Simulation summary

Calculations on the (100) surface of Ga4AlPAs4 [Imm2] (8.0 Å film) with DFT-r2SCAN yield an average distance from each atom to its closest neighbor of 2.395 Å, a slab thickness between the outermost nuclei of 6.514 Å and a min. internuclear distance of 2.322 Å.